Computed values

compound; space group; system; method; formation energy [eV]
Si4CGe3; C2, No. 5; point defect C_i^0, 64-atom cell, μi = μi(pure element); PET-OMat-S+D3(BJ) (machine-learned potential); 2.76